Calculated properties

adsorbed CH3N(CH3)CH2CH on Ni–Si-terminated NiSi(010) (lattice constants ordered b < a < c) by optB88-vdW//rev-vdW-DF2 (remark: the same calculation in rev-vdW-DF2 missed its lab check) -> formation energy (against CH4(g), NH3(g) and H2(g)) 2.39 eV
reactant complex of the gas-phase reaction Ru(C2H5)Cp(CO)2 + SiCl(OSiH3)3 → RuCpCl(CO)2 + Si(OSiH3)3(CH2CH3), singlet; second reactant: a molecular model of a chloride; surface modeled: silica by ωB97X-D3(BJ) -> Si-C distance (bond that the reaction forms) 4.29 Å, Si-C Mayer bond order (bond that the reaction forms) 0.00
InGaZnO4 in the amorphous phase, Ga atom (neighbours O at 1.89, 1.97, 1.98 and 2.04 Å; H at 1.57 Å; nearest metal Zn at 2.67 Å; 1.57 Å from the defect) at interstitial H (charge -1; as H on metal; nearest metals Ga at 1.6 Å, In at 2.5 Å, In at 2.8 Å, In at 3.1 Å and Ga at 3.2 Å) by HSE06 on r2SCAN geometries (remark: such values missed their lab check; a learned potential made the glass; usually not the lowest form at this charge) -> quadrupole coupling C_Q of ⁷¹Ga -28.2 MHz, field-gradient asymmetry η 0.53
(101) face of alpha-cristobalite SiO2 carrying 4.9 hydroxyls per square nanometre as single silanols, C atom (in a molecule with no bond to the surface; bonded to 2 H and 2 C; one of 2 alike) of intact adsorbed 3-hexyne, adsorbate coverage of 0.61 per nm² by PBEsol ΔSCF on r2SCAN+rVV10 geometries (remark: its lab check passed, but had no case like this) -> core-level C 1s binding energy (from the vacuum level of the adsorbate-free surface, calibrated to one measured line) 290.93 eV
Ru [P6_3/mmc, #194], fully relaxed (0001)[1-100] shear deformation by r2SCAN -> distance between the Ru-Ru neighbours that the load stretches most (at 14% shear strain) 2.940 Å, distance between the Ru-Ru neighbours that the load stretches most (at 17.5% shear strain) 3.120 Å
chlorine transfer from adsorbed Al(CH3CH(CH2)CH3)Cl to the Al/Ir-terminated IrAl(110) surface leaving adsorbed Al(CH3CH(CH2)CH3) by rev-vdW-DF2 -> Al-Cl distance in the transition state (breaking bond) 2.68 Å, magnitude of the transition state's imaginary frequency (rigid slab) 78 cm-1, net Bader charge on the adsorbate in the transition state 0.54 e, zero-point correction to the forward barrier 0.00 eV
Al3Sc [Pm-3m, #221], Ti impurity, rich conditions defined by equilibrium with the elemental solids or by vacancy formation energies falling to zero, other intermetallic or compound phases disregarded by RPBE on r2SCAN geometries (remark: the same calculation in r2SCAN missed its lab check; this route is in doubt) -> equilibrium activation energy of diffusion by Al vacancies, from its most stable site (Al-rich) 4.39 eV, equilibrium activation energy of diffusion by Al vacancies, from its most stable site (Sc-rich) 1.81 eV
Σ33(441)[1-10] symmetric tilt GB in bcc W by RPBE (remark: not checked against measurements) -> work of separation 4.30 J/m²
Ga2O3(010) (β phase, bare surface), top Ga atom (originally bonded to 3 O) carrying 2 HCOO (the surface has 2 H on its O atoms), surface unit cell of 1.37 nm² by r2SCAN+rVV10 (remark: a state may be metastable; the surface is metastable, as it has a lower form) -> Bader charge of the Ga atom 1.97 e, total Bader charge of the ligands -1.36 e, outward displacement of the Ga atom 0.28 Å, length of the Ga atom's shortest bond to the surface 1.79 Å, number of the Ga atom's remaining bonds to the surface 2
an extra N atom in amorphous Ta36Si14N50, in one cell, at the highest saddle of the easiest endless path, with nearby atoms Si 2.03, Ta 2.09, Ta 2.09, Si 2.19, Si 2.20, Ta 2.51 Å away, without zero-point energy by PBEsol on rescaled r2SCAN geometries (remark: not checked against measurements; exchange with the host's own atoms wasn't searched, and may be easier; for H in metallic glasses such barriers are mostly above the measured ones; a learned potential made the glass) -> activation energy of permeation (per atom, from N2 gas) 0.80 eV, activation energy of diffusion 2.37 eV
bare TiN(100), reaction [C5H7O2]* + Mo(NMe2)4 → NMe2* + [C5H7O2]Mo(NMe2)3* (Mo(NMe2)4 = tetrakis(dimethylamido)molybdenum) at a full inhibitor layer of acetylacetone (enol) (bound by Hacac → C5H7O2* + ½ H2; 3.4 per nm²), 1.78 nm² cell, gas at 10 Pa by transition-state theory on optB88-vdW//r2SCAN+rVV10 (remark: not checked against measurements; a structure isn't fully relaxed; from a constrained structure, not a true saddle; its electronic state is in doubt; with estimated vibrations) -> log10 of the rate constant of the reaction from the adsorbed state in s⁻¹ (250 °C) -32.7
Ne–Cr pair (neutral atoms, isolated), unrestricted formalism, lowest electronic state obtained by scalar-relativistic r2SCAN -> expectation value of S² (1.5 Å apart) 6.22, expectation value of S² (1.6 Å apart) 12, expectation value of S² (1.8 Å apart) 12, expectation value of S² (2 Å apart) 12, expectation value of S² (2.2 Å apart) 12, expectation value of S² (2.4 Å apart) 12
reaction SiHFClBr(g) + e⁻ → SiFClBr(g) + H⁻(g) by ωB97M-V//ωB97X-D3(BJ) (remark: not checked against measurements) -> thermochemical threshold energy at 0 K 3.21 eV
wurtzite GaN, Mn incorporated on the Ga sublattice (MnGa), μ_tot(q = +2) = 2 μB, μ_tot(q = +1) = 3 μB by HISS (remark: such values missed their lab check) -> emission width at 0 K (electron capture at charge +2) 0.56 eV
wurtzite AlN, interstitial P (P_i), q = -1 by r2SCAN -> distance from P to Al (the 3rd nearest Al) 2.42 Å, stretching force constant between P and Al (the 3rd nearest Al) 3.1 eV/Å², distance from P to Al (the 4th nearest Al) 2.44 Å, stretching force constant between P and Al (the 4th nearest Al) 3.1 eV/Å²
Si-N bond breaking by F⁻(aq) in SiBN modeled as a Si(NH2)3-NHBH2 cluster, plus 3 explicit H2O, etchant conc. 1 M, proceeding associatively by DLPNO-CCSD(T)/CBS//B3LYP-D4 plus ωB97M-V/SMD solvation (remark: this method missed its lab check; the change with temperature is unreliable; ωB97M-V's Si-N barriers are far below those from measured etch rates) -> log10 of the Eyring rate per bond in s⁻¹ (80 °C, 1 mol/L of etchant) -6.7
H–Li pair (neutral atoms, isolated), unrestricted formalism, lowest electronic state obtained by scalar-relativistic r2SCAN (remark: spin-contaminated, so the true ground state's may differ) -> net number of unpaired spins (0.4 Å apart) 0.00, net number of unpaired spins (0.45 Å apart) 0.00
AlMe3 adsorbed on hydroxylated tetragonal SrTiO3(001), SrO-ended, with 3.3 OH that bridge two Sr and 3.3 lattice OH per nm², coverage 0.83 per nm², intact by ωB97M-V//r2SCAN+rVV10 (remark: not checked against measurements; the real surface's reconstruction is left out; counts from the monomer, though the vapour can be largely dimers; the surface is metastable, as it has a lower form; a bond of the surface opens) -> adsorption energy (negative if bound) -2.59 eV
O diffusion along the coherent interface of Rh(111) with Ru(0001), 1:1 lattice match, 0° rotation, strains of -0.6% and -0.6% in Ru by PBEsol (remark: the same calculation in r2SCAN missed its lab check; an idealized interface) -> migration barrier of the interstitial O (along [-101]) 1.50 eV, migration barrier of the interstitial O (along [1-21]) 1.50 eV
Sc3Ni4Ge4 [Immm, #71], relaxed using the r2SCAN functional, a the shortest axis and c the longest by HSE06 + Boltzmann transport with a constant mean free path (remark: the same calculation in r2SCAN missed its lab check) -> ordinary weak-field Hall coefficient at 295 K (negative if electron-like) (field along a) -1.87 ×10⁻¹⁰ m³/C, ordinary weak-field Hall coefficient at 295 K (negative if electron-like) (field along b) 0.524 ×10⁻¹⁰ m³/C, ordinary weak-field Hall coefficient at 295 K (negative if electron-like) (field along c) -0.402 ×10⁻¹⁰ m³/C, ordinary weak-field Hall coefficient at 295 K (negative if electron-like) (averaged over directions) -0.584 ×10⁻¹⁰ m³/C
the gas-phase ligand exchange Ir(acac)(cod) + AlH3 → IrH(cod) + AlH2(acac), acac: acetylacetonate, cod: 1,5-cyclooctadiene by ωB97X-D3(BJ) -> reaction entropy at 298 K and 1 bar 37.9 J/(mol K), zero-point contribution to the reaction enthalpy 6.9 kJ/mol
β-Si3N4 (0001) surface with NH2 and NH densities of 6.0 and 6.0 nm⁻², respectively, reaction N-H* + N-SiCl3* → (N)2SiCl2* + HCl (later ligand exchange; following N-H* + SiCl4 → N-SiCl3* + HCl; the grafted Si is bonded to one NH of the surface), surface cell area 1.50 nm² by ωB97M-V//r2SCAN+rVV10 (remark: not checked against measurements) -> reaction energy (to the separated products) 1.10 eV, reaction energy (to the adsorbed products, before desorption) 0.34 eV, desorption energy of the gaseous product 0.75 eV
gas-phase reaction NbF3 → NbF2 + F by a collision-limit estimate on ωB97M(2)//PBE0-D3(BJ) with Lindemann falloff (remark: not checked against measurements; a ground state's spin is unsure) -> log10 of an upper bound on the rate constant in s⁻¹ (300 °C, in 100 Pa of N2) -35.6
otherwise H-passivated (111) surface of Si, band of the antisymmetric Si-H stretch of SiH3 bonded to Si (2 modes per cell) at the reacting site after the step SiH4(g) → SiH3* + H* (at two neighbouring top atoms (bare Si and bare Si)), 1.2 nm² supercell by rev-vdW-DF2 (remark: not checked against measurements; the product may have lower forms) -> infrared intensity (per cell, field normal to the surface) 0.1 km/mol